{"formula": "orthorhombic CuAu₆In", "sg": "#38", "xc": "DFT-r2SCAN", "R at λ = 450 nm [%]": 53, "R at λ = 550 nm [%]": 63, "R at λ = 633 nm [%]": 75, "R at λ = 650 nm [%]": 77}
{"formula": "orthorhombic Sr₃PtAg", "sg": "#65", "xc": "DFT-r2SCAN", "real part ε1 of the complex permittivity for 633 nm light": -5.9, "imaginary part of the relative permittivity at 633 nm": 9.5}
{"formula": "tetragonal CaY₂SnC", "sg": "#123", "xc": "DFT-r2SCAN", "absorption cross section per particle volume (C_abs/V) for a small sphere immersed in water, 400 to 700 nm [μm²/μm³]": 12, "absorption cross section per particle volume (C_abs/V) for a small sphere immersed in water, 700 to 1350 nm [μm²/μm³]": 4.6}
{"formula": "orthorhombic Mg₆Pt₅Au", "sg": "#65", "xc": "DFT-r2SCAN", "density of states at the Fermi energy including spin-orbit interaction [per eV per atom]": 0.23}
{"formula": "Zr4NbIn3", "sg": "I4/mcm", "xc": "DFT-r2SCAN", "mean Zr Bader volume [Å³]": 18.4, "mean Nb Bader volume [Å³]": 20.5, "mean In Bader volume [Å³]": 27.3}
{"formula": "monoclinic CoPd₂Al₈", "sg": "#12", "xc": "DFT-r2SCAN", "absorption cross section per particle volume (C_abs/V) for a small sphere immersed in water, 400 to 700 nm [μm²/μm³]": 12, "absorption cross section per particle volume (C_abs/V) for a small sphere immersed in water, 700 to 1350 nm [μm²/μm³]": 4.8}
{"formula": "HgCdSe2", "sg": "Cm", "xc": "DFT-r2SCAN", "r2SCAN-calculated gap in the absence of spin-orbit effects [eV]": 0.18}
{"formula": "triclinic C₁₂H₁₇NO₃", "sg": "#2", "xc": "r²SCAN+rVV10", "N 2p electron count per atom (filled states)": 4.1, "occupied N 2p band centre relative to the VBM [eV]": -4.80}
{"formula": "orthorhombic RhPdPtSn", "sg": "#47", "xc": "DFT-r2SCAN", "Rh 4d electron count per atom (filled states)": 8.4, "Rh 4d-band center vs. EF (occupied states) [eV]": -2.15, "Pd 4d electron count per atom (filled states)": 9.2, "Pd 4d-band center vs. EF (occupied states) [eV]": -3.09, "Pt 5d electron count per atom (filled states)": 9.0, "Pt 5d-band center vs. EF (occupied states) [eV]": -3.24}
{"formula": "CaMg2SbAs", "sg": "P3m1", "xc": "r²SCAN + SOC", "ΔSO [eV]": 0.52, "valence-band spin splitting Δv [meV]": 0.00, "energy separation of the spin-split conduction bands [meV]": 0.00, "conduction-band spin-splitting constant α [eV Å]": 0.06}
{"formula": "TlVTeO6", "sg": "P312", "xc": "DFT-r2SCAN", "mh* (ab plane) [m₀]": 1.3, "hole eff. mass (c direction) [m₀]": 0.39}
{"formula": "weissbergite (TlSbS₂)", "sg": "#2", "xc": "r²SCAN+rVV10", "stiffness matrix element C45 [GPa]": -0.1, "stiffness matrix element C46 [GPa]": -1.7, "stiffness matrix element C56 [GPa]": -0.4}
{"formula": "tetragonal La₂Au₄GaAl₃", "sg": "#115", "xc": "DFT-r2SCAN", "unscreened Drude ħω_p [eV]": 4.81, "minimum unscreened plasma energy over polarizations [eV]": 3.37, "lowest bulk plasmon energy [eV]": 11.96, "localized surface plasmon resonance quality factor −ε1/ε2 at 633 nm": 0.29, "absorptance averaged over the solar spectrum in the opaque limit [%]": 38, "visible light transmittance of a 10 nm film [%]": 29}
{"formula": "trigonal Ac₃Mg₂TcO₉", "sg": "#164", "xc": "DFT-r2SCAN", "cell volume per atom [Å3/atom]": 12.8}
{"formula": "C8H10Br2MnN4O2", "sg": "C2/c", "xc": "r²SCAN+rVV10", "electron band mass [m₀]": 8.40}
{"formula": "MnPt2Ag", "sg": "P4/mmm", "xc": "DFT-r2SCAN", "absolute value of the spin moment μS at the Mn site (SOC included) [μB]": 3.94}
{"formula": "MnInTiS3", "sg": "Cmcm", "xc": "DFT-r2SCAN", "Fermi-level density of states [per eV per atom]": 0.34}
{"formula": "orthorhombic Ag₂ScF₆", "sg": "#58", "xc": "DFT-r2SCAN", "Pugh ratio (K/G)": 3.58, "longitudinal speed of sound [km s⁻¹]": 3.26, "transverse sound velocity [km s⁻¹]": 1.47, "average sound velocity [km s⁻¹]": 1.66, "TD [K]": 195, "minimum lattice thermal conductivity [W/m-K]": 0.54}
{"formula": "Y3InTe2", "sg": "Immm", "xc": "r²SCAN+rVV10", "Y 4d contribution to N(EF) in states per eV per Y atom": 0.31, "In 5s contribution to N(EF) in states per eV per In atom": 0.002, "In 5p contribution to N(EF) in states per eV per In atom": 0.27, "Te 5s contribution to N(EF) in states per eV per Te atom": 0.002, "Te 5p contribution to N(EF) in states per eV per Te atom": 0.037}
{"formula": "trigonal KPbCrF₆", "sg": "#163", "xc": "r²SCAN+U", "cell volume per atom [Å3/atom]": 16.0}
{"formula": "monoclinic Ag₂CmO₄", "sg": "#15", "xc": "DFT-r2SCAN", "density of states effective mass for electrons [m₀]": 0.83, "effective conduction band density of states (300 K) [cm^-3]": 1.9e+19, "energy difference from the first conduction band to the next with the same spin [eV]": 0.54, "absolute energy difference between the majority- and minority-spin conduction band edges [eV]": 0.19, "mh [m₀]": 3.5, "valence-band density-of-states effective mass [m₀]": 4.8}
{"formula": "hexagonal Ca₂Si", "sg": "#194", "xc": "DFT-r2SCAN", "ε2 at 3 eV excluding the intraband (Drude) term": 11, "ε2 at 5 eV excluding the intraband (Drude) term": 8.1}
{"formula": "8-MnP₄", "xc": "r²SCAN + SOC", "valence-band spin splitting Δv [meV]": 0.00, "α (VB spin splitting) [eV Å]": 0.00, "energy separation of the spin-split conduction bands [meV]": 0.00, "conduction-band spin-splitting constant α [eV Å]": 0.00}
{"formula": "KAg2VBr6", "sg": "P1", "xc": "DFT-HSE06", "calculated energy gap [eV]": 1.69}
{"formula": "orthorhombic ZrWMo", "sg": "#74", "xc": "DFT-r2SCAN", "calculated E_gap with SO coupling [eV]": 0.00}
{"formula": "triclinic C₁₆H₁₁FO₄", "sg": "#2", "xc": "r²SCAN+rVV10", "E_f [eV atom⁻¹]": -0.27}
{"formula": "monoclinic YAsO₃", "sg": "#11", "xc": "DFT-r2SCAN", "pressure derivative of the band gap [meV/GPa]": -1.2, "calculated derivative of the band gap with respect to ln V [eV]": 0.14, "calculated direct-gap volume deformation potential aV [eV]": 1.05, "B [GPa]": 111}
{"formula": "tetragonal LaAgAl₃", "sg": "#119", "xc": "DFT-r2SCAN", "E_f [eV atom⁻¹]": -0.45}
{"formula": "monoclinic LaThN₂I", "sg": "#11", "xc": "DFT-HSE06", "calculated energy gap [eV]": 2.89}
{"formula": "monoclinic Cs₃TlV₂Cl₉", "sg": "#12", "xc": "r²SCAN+U+rVV10", "average Bader charge of Cs [e]": 0.88, "average Bader charge of Tl [e]": 0.75, "average Bader charge of V [e]": 1.64, "average Bader charge of Cl [e]": -0.74}
{"formula": "tetragonal Sr₂Pt₃ZnAl₄", "sg": "#115", "xc": "DFT-r2SCAN", "plasma frequency [eV]": 4.68, "rms electron group velocity at EF [×10⁵ m/s]": 5.71, "resistivity–mean free path product (ρλ) [×10⁻¹⁶ Ω m²]": 13.6, "minimum plasma frequency [eV]": 3.23, "highest plasma frequency ωp in any direction [eV]": 5.26, "resistivity × MFP along the best axis [×10⁻¹⁶ Ω m²]": 10.7}
{"formula": "monoclinic Sr₂Rh₂Al₃", "sg": "#12", "xc": "DFT-r2SCAN", "mean Sr Bader volume [Å³]": 20.3, "mean Rh Bader volume [Å³]": 34.0, "mean Al Bader volume [Å³]": 14.7}